Simulation summary

- gaseous CoCp(CO)(SMe2): PBE0-D3(BJ) (remark: a ground state's spin is unsure) energy of the triplet relative to the singlet 14.4 kJ/mol
- a-InGaZnO (In:Ga:Zn = 1:2:1), Zn atom (bonded to 4 O at 1.98 to 2.03 Å), quenched sample no. 3, free of defects: LAK on r2SCAN geometries (remark: such values missed their lab check; a learned potential made the glass) quadrupole coupling C_Q of ⁶⁷Zn 26.6 MHz
- In- and Nb-codoped o-ZrO2 (Pca2₁), In at 3.12% and Nb at 3.12% of the cation sublattice, fully relaxed (zero stress), one Zr30InNbO64 SQS realization, single ferroelectric domain, Voigt axes 1 ∥ long lattice vector and 3 ∥ P counted from fluorite: r2SCAN+rVV10 (remark: not checked against measurements) elastic constant C11 364 GPa, elastic constant C22 383 GPa, elastic constant C33 370 GPa, elastic constant C23 125 GPa, elastic constant C13 106 GPa, elastic constant C12 141 GPa
- atomic F adsorbed on Si(100)-(2×1), with one F on each dimer atom, coverage 0.85 per nm²: rev-vdW-DF2//r2SCAN+rVV10 (remark: not checked against measurements; a bond of the surface opens) adsorption energy (negative if bound) -4.13 eV, adsorption energy (against half a free F2 molecule) -2.95 eV
- aqueous conversion of [WO(C4H4O5)(OH)2] (distorted octahedral, singlet, ligand bound by 1 alcohol O and 2 carboxyl O, protonated at carboxyl O) to [WO2(C4H5O5)(OH)(H2O)] (octahedral, singlet, ligand bound by 1 alcohol O and 1 carboxyl O, protonated at carboxyl O ×2), balanced by liquid water; ligand, in any protonation state: L-malate: ωB97M-V/SMD//B3LYP-D4 with no outer waters (remark: not checked against measurements) standard Gibbs energy change at 25 °C 11.8 kJ/mol
- dipolar dissociation (DD) channel e⁻ + SO(OH)2 → [OH]⁻ + [SO(OH)]⁺ + e⁻ (gas phase), parent molecule: sulfurous acid: ωB97M-V//ωB97X-D3(BJ) (remark: not checked against measurements) thermochemical threshold energy at 0 K 10.18 eV
- Si3N4(0001) (β phase, NH2: 6.0 nm⁻², NH: 6.0 nm⁻²), F atom (in ClF, which has no bond to the surface; bonded to Cl; accepting an H bond from N) of reacted ClF3 (split into ClF2 (with no bond to the surface) and F (on N)), coverage 0.67 × 10¹⁴ cm⁻²: r2SCAN on r2SCAN+rVV10 geometries (remark: other products may be lower; less sure, as electrons probably drifted into a level that the hole pulls down) Bader charge of F (with the core hole, counting its charge) 0.07 e, adsorbate's gain of Bader electrons with the core hole (which overstates the charge transfer) 0.16
- decomposition of chemisorbed or physisorbed CH3CHNCH3 to surface-bound CH3CNCH3 and H on Al/Sc-terminated Al3Sc(111): r2SCAN+rVV10//rev-vdW-DF2 (remark: not checked against measurements) reaction energy (each species adsorbed separately) -0.05 eV
- a-SiO2 with 4.1 surface OH sites per nm², band of the bend of OH bonded to Si (the 3rd highest in wavenumber of 4 such; one mode per cell) at the reacting site after the step O-H* + O-MoCl4* → (O)2MoCl3* + HCl (earlier: MoCl5 binds at O-H and loses Cl as HCl), cell area 1.5 nm²: DFT (PBEsol) (remark: such values missed their lab check in r2SCAN+rVV10; one small patch, and a learned potential made the glass; the product may have lower forms) harmonic wavenumber 828 cm-1
- the gas-phase reaction SiMe3(NMe2) + H2O → SiMe3(OH) + HNMe2: ωB97M(2)//PBE0-D3(BJ) (remark: not checked against measurements) reaction enthalpy at 298 K -44.4 kJ/mol
- a-Al2O3 slab with 7.2 surface OH per nm², reaction O-[C3H9Si]* + Mo(MeCp)(CO)2(NO) → O-Mo(CO)2(NO)* + [C3H9Si]MeCp (Mo(MeCp)(CO)2(NO) = dicarbonyl(methylcyclopentadienyl)(nitrosyl)molybdenum) at a full inhibitor layer of (dimethylamino)trimethylsilane (bound by SiMe3(NMe2) + H* → SiC3H9* + C2H7N; 2.7 per nm²), 1.11 nm² supercell, gas pressure 10 Pa: transition-state theory on optB88-vdW//r2SCAN+rVV10 (remark: not checked against measurements; one patch of a glass that a learned potential made; the slab has a lower form; with estimated vibrations) log10 of the net rate per site in s⁻¹, ignoring competing reactions (150 °C) -31.3, log10 of the net rate per site in s⁻¹, ignoring competing reactions (250 °C) -25.9, log10 of the net rate per site in s⁻¹, ignoring competing reactions (350 °C) -22.1
- an isolated pair of neutral Ge and Cs atoms, lowest electronic state found, relative to the separate atoms: scalar-relativistic CCSD(T) (remark: not checked against measurements) interaction energy (0.7 Å apart) 848.5 eV, interaction energy (0.8 Å apart) 515.6 eV, interaction energy (0.9 Å apart) 319.0 eV, interaction energy (1 Å apart) 205.0 eV, interaction energy (1.1 Å apart) 136.8 eV, interaction energy (1.2 Å apart) 93.57 eV
- SiH2Cl2 on clean Mo(110), not dissociated, surface concentration 0.89E14 cm-2: RPA@PBEsol//r2SCAN+rVV10 (remark: not checked against measurements; at best metastable, as a reacted form is lower in r2SCAN+rVV10) adsorption energy (negative if bound) -2.32 eV
- 180° DW on (100) in o-Hf0.5Zr0.5O2 (Pca21), with the tetragonal pattern kept and the polar layers in register, cations ordered in planes that alternate along c, at +1% biaxial strain across the polar axis: r2SCAN+rVV10 (remark: not checked against measurements) calculated band gap (of a single domain, on the supercell's k-mesh) 4.5 eV, calculated band gap (with the walls, on the supercell's k-mesh) 4.2 eV, valence band edge relative to a single domain's 0.16 eV, conduction band edge relative to a single domain's -0.10 eV
- gas-phase reaction AlH2(iPr-amd) → AlH2 + iPr-amd, iPr-amd: N,N'-diisopropylacetamidinate: ωB97M(2)//PBE0-D3(BJ) (remark: not checked against measurements) reaction enthalpy at 298 K 513.2 kJ/mol
- bare Ru(0001), tetrakis(dimethylamido)hafnium adsorbed on a full inhibitor layer of methanethiol (bound by MeSH → CH3S* + ½ H2; 6.3 per nm²), less one molecule per cell,, 1.57 nm² cell: r2SCAN+rVV10 (remark: the inhibitors move aside, over an unknown barrier) shortest distance from the molecule's Hf to an inhibitor's S 2.94 Å, height of the precursor's Hf above the undisturbed layer's top heavy atom 1.0 Å, net Bader charge of the adsorbed molecule 0.06 e
- amorphous In-Zn oxide (In:Zn = 1:1), Zn atom (bonded to 4 O; 3.01 Å from the defect) at interstitial H (charge +1; as a hydroxyl; nearest metals Zn at 2.5 Å, In at 2.6 Å, In at 2.6 Å, Zn at 2.6 Å and Zn at 2.9 Å): LAK on r2SCAN geometries (remark: such values missed their lab check; a learned potential made the glass; includes a lasting rearrangement of the glass) quadrupole coupling C_Q of ⁶⁷Zn 32.7 MHz
- gaseous Fe(allyl)⁻, quintet, anion of: (allyl)iron: B2GP-PLYP-D3(BJ)//ωB97X-D3(BJ) (remark: the triplet is spin-contaminated, so the true gap may differ much; an electronic state is unsure) electronic energy of the triplet relative to the quintet -0.01 eV
- gaseous SiMe(NHMe), name: methyl(methylamido)silicon: ωB97M-V//ωB97X-D3(BJ) Si 3p share of the orbital emptied by vertical ionization 46 %, Si 3s share of the orbital emptied by vertical ionization 28 %, C 2p share of the orbital emptied by vertical ionization 12 %, H 1s share of the orbital emptied by vertical ionization 6 %, root-mean-square radius of the orbital emptied by vertical ionization 1.7 Å
- reaction iPr-dad* → 2 CH3CH(CH3)NCH* on Ni(111), iPr-dad: 1,4-diisopropyl-1,4-diazabutadiene: harmonic transition-state theory on RPBE//rev-vdW-DF2 log10 of the forward rate constant in s⁻¹ (200 °C) 8.8, log10 of the forward rate constant in s⁻¹ (300 °C) 9.6, log10 of the forward rate constant in s⁻¹ (400 °C) 10.2, log10 of the backward rate constant in s⁻¹ (300 °C, per site at unit coverages) 5.4, log10 of the reaction probability per collision from the gas (300 °C) -9.8
- the gas-phase dissociation GeCl2(NEtMe) → GeCl(NEtMe) + Cl: B2GP-PLYP-D3(BJ)//ωB97X-D3(BJ) (remark: not checked against measurements) bond dissociation energy at 0 K 1.95 eV
- H loss from SiH2* to give SiH* and H* on Si-terminated C49-TiSi2(021) (a axis shortest, b axis longest): harmonic transition-state theory on optB88-vdW//rev-vdW-DF2 (remark: the same calculation in rev-vdW-DF2 missed its lab check on barriers) log10 of the forward rate constant in s⁻¹ (200 °C) 10.8, log10 of the forward rate constant in s⁻¹ (300 °C) 11.3, log10 of the forward rate constant in s⁻¹ (400 °C) 11.6, log10 of the backward rate constant in s⁻¹ (300 °C, per site at unit coverages) 7.2
- the gas-phase dissociative ionization e⁻ + RhCp(CO)(PMe3) → RhCp(CO) + PMe3⁺ + 2 e⁻: B2GP-PLYP-D3(BJ)//ωB97X-D3(BJ) (remark: not checked against measurements; a ground state's spin is unsure) thermochemical threshold energy at 0 K 10.58 eV
- ZrO2:Al (Pca2₁, 12.5% cation-site substitution, 3.12% of O sites vacant for charge balance), zero stress, single Zr28Al4O62 SQS, homogeneous polarization switching via Pbcm, O ions crossing the cation planes: DFT (PBEsol) (remark: not checked against measurements; the polar phase is strongly distorted) switching barrier 150.9 meV per formula unit, energy of the reversed state relative to the start, with the dopants left in place 21.4 meV per formula unit, spontaneous polarization (half the charge switched along c) 79.0 μC/cm²